compound	space group	case	theory	remark	formation energy [eV]
CGeHfZr	No. 187	neutral missing C atom, 32-atom cell, from the pure elements	DFT (r2SCAN)	-	3.47
rock salt SeSn	No. 225	neutral Sn-on-Se antisite, 32-atom cell, Sn-rich	DFT (r2SCAN)	-	1.10
Cs2MgPb	No. 63	neutral Pb-on-Mg antisite, 32-atom cell, from the pure elements	PET-OMat-S+D3(BJ) (machine-learned potential)	-	0.20
Al3GaIn3N7	No. 8	neutral N self-interstitial, 42-atom cell, from the pure elements	r2SCAN+rVV10	doubtful: it includes the strain energy of another functional's geometry	3.59